- PdGeSe3 [C2/m], Ga substituting for Ge, 1 in 6: hybrid DFT (HSE06) (remark: doubtful: it includes the strain energy of another functional's geometry) substitutional energy 0.33 eV
- (001)-oriented orthorhombic ScTiNi surface [Pnma, #62], 7.3 Å thick film: vdW-DF2 (remark: doubtful: it includes the strain energy of another functional's geometry) E_surf 1.53 J/m²
- orthorhombic Cu2CdGeSe4 (copper cadmium germanium selenide) [Pmn2_1, #31]: hybrid DFT (HSE06) computed electronic gap between occupied and empty levels 0.945 eV
- tetragonal Mg2PdBi [P4/mmm, #123], neutral vacancy on the Pd sublattice, calculated in a cell of 32 atoms: DFT (r2SCAN) mean outward NN displacement Δr around the defect -0.011 Å, maximum host-atom displacement 0.233 Å
- rhombohedral Fe3PtNi4 [R-3m, #166], neutral vacancy on the Pt sublattice, 32-atom cell, μi = μi(pure element): MACE-MPA-0 (machine-learned potential) energy of formation 2.38 eV
- KAcSeTe [R3m]: DFT-PBEsol cell volume per atom 36.7 A^3/atom
- monoclinic In5P3As2 [C2/m, #12], Se-on-P substitution (site 2 of 2), sublattice concentration 1/9: DFT-PBEsol substitutional energy -1.17 eV
- orthorhombic V5InBC [Imm2, #44]: AM05 (remark: doubtful: it includes the strain energy of another functional's geometry) enthalpy of mixing ΔH_mix from the Immm end members V5InC2 and V5InB2 -4.379 meV atom⁻¹
- TaSe2 (tantalum(IV) selenide), Sb-on-Ta substitution in a sheet, sublattice concentration 1/12: DFT (r2SCAN) workfunction 5.60 eV
- monoclinic Ni3AgSn3 [Cm, #8]: HISS near-Fermi-level density of states (DOS, window half-width ≈ 0.2 eV) 0.332 states/eV per atom
- hexagonal MoP (molybdenum monophosphide) [P-6m2, #187]: SCAN near-Fermi-level density of states (DOS, window half-width ≈ 0.4 eV) 0.382 states/eV per atom
- (110)-oriented tetragonal Fe5Ir surface [P4/mmm, #123], 7.9 Å thick film: DFT (r2SCAN) mean distance to the closest neighbouring atom 2.474 Å, geometric slab thickness excluding atomic radii 6.277 Å, minimum atomic pair distance r_min 2.429 Å
- rhombohedral Ba6AgN [R-3, #148], neutral vacancy on the N sublattice, calculated in a cell of 32 atoms: DFT-PBEsol near-Fermi-level density of states (DOS, window half-width ≈ 0.4 eV) 1.199 states/eV per atom
- monoclinic In3Ga3N5As [Cm, #8], S-on-N substitution (site 4 of 5), sublattice concentration 1/15: r2SCAN+D4 near-Fermi-level density of states (DOS, window half-width ≈ 0.4 eV) 0.083 states/eV per atom
- (100)-oriented tetragonal Ag4Cu surface [P4/nmm, #129], 4.3 Å thick film: MEAM (force field) (remark: doubtful: the cell's symmetry or starting geometry may have kept it from a lower structure) E_surf 0.99 J/m²
- CoNi2, (001)-oriented slab, approximately 12 Å thick, {111} in cubic notation: hybrid DFT (HSE06) computed energy gap 0.00 eV
- (010)-oriented monoclinic Hf2NbVN4 surface [Cm, #8], 6.2 Å thick film: DFT-PBEsol E_surf 2.75 J/m²
- (100)-oriented tetragonal YFeIrSi2 surface [I-4m2, #119], 6.0 Å thick film: DFT-PBEsol workfunction 4.31 eV
- monoclinic NbW3SSe7 [Pm, #6], neutral Se antisite on the W site (site 2 of 3), calculated in a cell of 24 atoms: DFT (r2SCAN) near-Fermi-level density of states (DOS, window half-width ≈ 0.4 eV) 0.442 states/eV per atom
- Pt7SnSb2 [I4/mmm], (100) surface, 7.9 Å film: HSEsol (remark: doubtful: it includes the strain energy of another functional's geometry) E_surf 1.51 J/m²
- orthorhombic BaCaSn2O6 [Pmn2_1, #31], neutral vacancy on the Sn sublattice, calculated in a cell of 40 atoms: DFT-PBEsol total spin moment ms of the cell 4 Bohr magnetons, largest atomic spin magnetic moment 0.499 Bohr magnetons
- Pd6Ag2Ge [P-62m], neutral Ag vacancy, 27-atom cell: DFT (r2SCAN) near-Fermi-level density of states (DOS, window half-width ≈ 0.4 eV) 0.546 states/eV per atom
- Sc5Ge3 [Fmmm]: r2SCAN+D3(BJ)-ATM near-Fermi-level density of states (DOS, window half-width ≈ 0.4 eV) 0.936 states/eV per atom
- orthorhombic HfV2MoO10 [Pmn2_1, #31], Ti-on-vanadium substitution (site 2 of 2), sublattice concentration 1/4: PBEsol+U (remark: doubtful) total spin moment ms of the cell 0.996 Bohr magnetons
- (110)-oriented tetragonal Pb3Sn2S3Se2 surface [I4mm, #107], 11.8 Å thick film: hybrid DFT (HSE06) mean distance to the closest neighbouring atom 2.683 Å, geometric slab thickness excluding atomic radii 9.222 Å, minimum atomic pair distance r_min 2.558 Å
- orthorhombic Pt3Ge2 [Cmcm, #63], Re-on-Pt substitution (10-fold site), 5.56% Re substitution: DFT (r2SCAN) near-Fermi-level density of states (DOS, window half-width ≈ 0.4 eV) 0.408 states/eV per atom
- tetragonal Ni5GeSi [P4/mmm, #123], neutral Si antisite on the Ge site, calculated in a cell of 28 atoms: DFT (r2SCAN) near-Fermi-level density of states (DOS, window half-width ≈ 0.4 eV) 0.447 states/eV per atom
- (100)-oriented orthorhombic Ba2SnBi2 surface [Cmc2_1, #36], 4.7 Å thick film: hybrid DFT (HSE06) mean distance to the closest neighbouring atom 3.201 Å, geometric slab thickness excluding atomic radii 4.451 Å, minimum atomic pair distance r_min 3.045 Å
- orthorhombic Ir5Rh3 [Cmmm, #65], Pt-on-Rh substitution (next to 10 Ir and 2 Rh), sublattice concentration 1/12: hybrid DFT (HSE06) near-Fermi-level density of states (DOS, window half-width ≈ 0.4 eV) 0.831 states/eV per atom
- L21 TiCu2Al, Sb-on-Al substitution, sublattice concentration 1/8: DFT (r2SCAN) near-Fermi-level density of states (DOS, window half-width ≈ 0.4 eV) 0.443 states/eV per atom
- hexagonal La5Sb3Br [P6_3/mcm, #193], neutral H interstitial, calculated in a cell of 36 atoms: DFT-PBEsol near-Fermi-level density of states (DOS, window half-width ≈ 0.4 eV) 0.714 states/eV per atom
- Zr2MoCu [Fm-3m], neutral Zr vacancy, 32-atom cell, from the pure elements: vdW-DF3-opt2 (remark: doubtful: it includes the strain energy of another functional's geometry) energy of formation 3.55 eV